Q: What does rev-vdW-DF2//r²SCAN+rVV10 give for the etch step CH3Cl(g) → CH3 (on 1 P) + Cl (on 1 Ga) (CH3Cl breaking its C-Cl bond) on unpassivated GaP(110) surface (1.25 nm² surface cell) (remark: not checked against measurements)?
A: The adsorption energy before reaction (negative if bound) is -0.50 eV and the ΔE from the separated reactants to the product is -1.65 eV.

Q: What does HSE give for Naᵢ in ordered ZnSe₀.₂₅S₀.₇₅ (P4̄3m) (ordered alloy) (remark: a lower state may be missing; this method missed its lab check)?
A: The highest stable defect charge state is 1 e and the lowest stable charge state is 0.00 e.

Q: What does GGA-PBEsol give for the band of the rock of CH3 bonded to Si (the 3rd highest in wavenumber of 3 such; one mode per cell) at the reacting site after the step O-H* + O-SiMe2(NMe2)* → (O)2SiMe2* + HNMe2 (earlier: SiMe2(NMe2)2 binds at O-H and loses NMe2 as HNMe2) on hydroxylated α-Al₂O₃(0001) slab bearing 15.3 bridging OH per square nanometer of surface (cell area 1.4 nm²) (remark: not checked against measurements; the product may have lower forms)?
A: The IR intensity per cell with the field normal to the surface is 0.0 km/mol.

Q: What does r²SCAN+rVV10//rev-vdW-DF2 give for AlClI₃ on Al-terminated ZrAl₃(110) with the ZrAl₃-type (D0₂₃) structure (remark: the same calculation in rev-vdW-DF2 missed its lab check; some starts fell apart, so it may be short-lived)?
A: The energy of formation from Al(s), HCl(g), HI(g) and H₂(g) is -6.25 eV.

Q: What does PBEsol ΔSCF on r²SCAN+rVV10 geometries give for an F atom (bonded to C; one of 3 alike) of intact adsorbed CF3COOH on pristine (1̄11) facet of m-ZrO₂ (adsorbed at an areal density of 0.75/nm²) (remark: not checked against measurements; at best metastable, as a reacted form is lower; a bond of the surface opens)?
A: The chemical shift ΔE_b of the fluorine 1s binding energy relative to fluorine bonded to carbon in CF₃COOH vapour is -1.79 eV.

Q: What does ωB97X-D3(BJ) give for gaseous NiPr2⁺ (singlet, rearranged, cation of: diisopropylaminyl radical)?
A: The Hirshfeld charge of the nitrogen atom is -0.01 e.

Q: What does rev-vdW-DF2 give for hydrogen loss from adsorbed CH₂CHCHC (CH₂CHCHC* → CHCHCHC* + H*) on the Ni/Si-terminated NiSi(010) slab with bulk axes b < a < c (remark: this method missed its lab check)?
A: The E_a from the adsorbed reactant is 0.91 eV.

Task: estimate the r²SCAN result for Rh_Si in 3C-silicon carbide (F4̄3m) (total magnetization (μB): 0 for q = +1, 1 for q = 0) (remark: from an extrapolated curve; such barriers missed their lab check, and real ones can be far lower).
Answer: height of the crossing point above the initial-state minimum in the configuration coordinate diagram, electron capture at q = +1 0.01 eV